First-principles data

* [Fe(NH3)3(H2O)3]²⁺ complex in water, spin quintet, in an octahedral ligand field: B3LYP-D4/C-PCM with no outer waters highest ν_harm 3834 1/cm
* aqueous [Co(NO3)(H2O)5]⁺, octahedral, quartet, ligand bound by 1 O; ligand, in any protonation state: nitrate: B3LYP-D4/C-PCM with no outer waters highest ν_harm 3827 1/cm
* [Al(C6H5O7)(OH)(H2O)2]⁻(aq), octahedral, singlet, ligand bound by 1 alcohol OH and 2 carboxyl O, protonated at coordinated alcohol O; ligand, in any protonation state: citrate: B3LYP-D4/C-PCM with no outer waters highest ν_harm 3850 1/cm
* [WO2Cl(OH)(H2O)2](aq), distorted octahedral singlet complex: B3LYP-D4/C-PCM with no outer waters highest ν_harm 3815 1/cm